First-principles data

## a-SiO2 with an OH site density of 4.1 sites/nm², tetrakis(dimethylamido)zirconium adsorbed, slab cell with a surface area of 1.45 nm²
transition-state theory on optB88-vdW//r2SCAN+rVV10 results
remark: not checked against measurements; one patch of a glass that a learned potential made; the slab has a lower form
Arrhenius E_des for intact molecular desorption at 250 °C: 1.47 eV
common logarithm of k_des in s⁻¹ for the molecularly adsorbed species leaving intact at 150 °C: 3.6
common logarithm of k_des in s⁻¹ for the molecularly adsorbed species leaving intact at 250 °C: 7.0
common logarithm of k_des in s⁻¹ for the molecularly adsorbed species leaving intact at 350 °C: 9.3
common logarithm of k_des in s⁻¹ for the molecularly adsorbed species leaving intact at 450 °C: 10.9